crystal  symmetry  case  method  remark  result
monoclinic zirconium(IV) oxide  -  Pt-on-Zr substitution, net spin 2 μB at charge +2 and 1 μB at charge +1  HSE06  the same atoms are lower as another defect; such values missed their lab check  ħΩ (charge +2, +2/+1 configuration coordinate) 38 meV; E_rel (q = +1, from the q = +2 geometry) 0.82 eV; HR factor, q = +1, starting at the q = +2 geometry 18; ħΩ (charge +1, +2/+1 configuration coordinate) 38 meV; spectral width of the emission at T = 0 K (e⁻ capture, initial q = +2) 0.51 eV
β-trisilicon tetranitride  P63/m, hexagonal  C-H pair (C(N)–H(i)), on the N site with 3 Si neighbours at a mean 1.73 Å, net spin 0 μB at charge +2 and 1 μB at charge +1, in a metastable form at charge +1  r2SCAN  one charge is never the lowest (negative U); the pair isn't bound at some charges; one charge would lose its carrier to a band; such values missed their lab check  ħΩ (charge +2, +2/+1 configuration coordinate) 60 meV; E_rel (q = +1, from the q = +2 geometry) 3.22 eV; HR factor, q = +1, starting at the q = +2 geometry 67; ħΩ (charge +1, +2/+1 configuration coordinate) 46 meV; spectral width of the emission at T = 0 K (e⁻ capture, initial q = +2) 0.86 eV
HfZrO4  Pc  Mg on Hf's site next to interstitial H, net spin 0 μB at charge +1 and 1 μB at charge 0  HSE06  one charge is never the lowest (negative U); one vibration describes it poorly; such values missed their lab check  ħΩ (charge +1, +1/0 configuration coordinate) 76 meV; ħΩ (charge 0, +1/0 configuration coordinate) 34 meV
beta-gallium sesquioxide  -  Se-on-O substitution, on the O site with 3 Ga neighbours at a mean 1.91 Å, net spin 0 μB at charge +4 and 1 μB at charge +3, in a metastable form at charge +4  r2SCAN  it has rearranged away from the named sites; one charge is never the lowest (negative U); an unsure charge correction; such values missed their lab check  ħΩ (charge +4, +4/+3 configuration coordinate) 44 meV; E_rel (q = +3, from the q = +4 geometry) 2.01 eV; HR factor, q = +3, starting at the q = +4 geometry 76; ħΩ (charge +3, +4/+3 configuration coordinate) 24 meV
α-aluminum(III) oxide  R-3c, rhombohedral  Na-on-Al substitution, net spin 2 μB at charge +2 and 3 μB at charge +1, in a metastable form at charge +1  HISS  the spin is unsure; a lower electronic state was found; such values missed their lab check  ħΩ (charge +2, +2/+1 configuration coordinate) 87 meV; E_rel (q = +1, from the q = +2 geometry) 5.41 eV; HR factor, q = +1, starting at the q = +2 geometry 99; ħΩ (charge +1, +2/+1 configuration coordinate) 53 meV; spectral width of the emission at T = 0 K (e⁻ capture, initial q = +2) 1.61 eV
indium gallium zinc oxide (InGaZnO4)  P2/m, monoclinic  Li-Si pair (Li(Zn)–Si(Ga)), with its cations ordered, net spin 1 μB at charge +1 and 0 μB at charge 0  HISS  such values missed their lab check  ħΩ (charge +1, +1/0 configuration coordinate) 27 meV; E_rel (q = 0, from the q = +1 geometry) 1.59 eV; HR factor, q = 0, starting at the q = +1 geometry 46; ħΩ (charge 0, +1/0 configuration coordinate) 31 meV; spectral width of the emission at T = 0 K (e⁻ capture, initial q = +1) 0.49 eV
zinc-blende aluminium arsenide  -  H interstitial, net spin 1 μB at charge 0 and 0 μB at charge -1  DD-r²SCAN  one charge is never the lowest (negative U); such values missed their lab check  ħΩ (charge 0, 0/-1 configuration coordinate) 22 meV; E_rel (q = -1, from the q = 0 geometry) 0.94 eV; HR factor, q = -1, starting at the q = 0 geometry 38; ħΩ (charge -1, 0/-1 configuration coordinate) 24 meV; spectral width of the emission at T = 0 K (e⁻ capture, initial q = 0) 0.34 eV
zinc-blende GaP  F-43m  Li on Ga's site, net spin 1 μB at charge -1 and 0 μB at charge -2  DD-r²SCAN  such values missed their lab check  ħΩ (charge -1, -1/-2 configuration coordinate) 15 meV; E_rel (q = -2, from the q = -1 geometry) 0.19 eV; HR factor, q = -2, starting at the q = -1 geometry 7.6; ħΩ (charge -2, -1/-2 configuration coordinate) 23 meV; spectral width of the emission at T = 0 K (e⁻ capture, initial q = -1) 0.18 eV
hexagonal lanthanum sesquioxide  -  Co-on-La substitution, net spin 6 μB at charge +2 and 5 μB at charge +1  r2SCAN  the same atoms are lower as another defect; the spin is unsure; one charge would lose its carrier to a band; such values missed their lab check  ħΩ (charge +2, +2/+1 configuration coordinate) 17 meV; E_rel (q = +1, from the q = +2 geometry) 0.87 eV; HR factor, q = +1, starting at the q = +2 geometry 30; ħΩ (charge +1, +2/+1 configuration coordinate) 23 meV; spectral width of the emission at T = 0 K (e⁻ capture, initial q = +2) 0.43 eV
o-hafnium(IV) oxide  Pca21, orthorhombic  In-on-Hf substitution, net spin 1 μB at charge 0 and 0 μB at charge -1  HSE06  the same atoms are lower as another defect; such values missed their lab check  ħΩ (charge 0, 0/-1 configuration coordinate) 25 meV; E_rel (q = -1, from the q = 0 geometry) 1.46 eV; HR factor, q = -1, starting at the q = 0 geometry 43; ħΩ (charge -1, 0/-1 configuration coordinate) 30 meV; spectral width of the emission at T = 0 K (e⁻ capture, initial q = 0) 0.60 eV
α-gallium mononitride  -  As-B pair (As(N)–B(Ga)), net spin 1 μB at charge +1 and 0 μB at charge 0  r2SCAN  such values missed their lab check  ħΩ (charge +1, +1/0 configuration coordinate) 43 meV; E_rel (q = 0, from the q = +1 geometry) 0.54 eV; HR factor, q = 0, starting at the q = +1 geometry 8.4; ħΩ (charge 0, +1/0 configuration coordinate) 58 meV; spectral width of the emission at T = 0 K (e⁻ capture, initial q = +1) 0.46 eV
rutile titanium(IV) oxide  P42/mnm, tetragonal  Pd-on-Ti substitution, net spin 2 μB at charge +2 and 1 μB at charge +1  HISS  the same atoms are lower as another defect; depends on the cell's size; such values missed their lab check  ħΩ (charge +2, +2/+1 configuration coordinate) 34 meV; E_rel (q = +1, from the q = +2 geometry) 1.17 eV; HR factor, q = +1, starting at the q = +2 geometry 29; ħΩ (charge +1, +2/+1 configuration coordinate) 35 meV; spectral width of the emission at T = 0 K (e⁻ capture, initial q = +2) 0.52 eV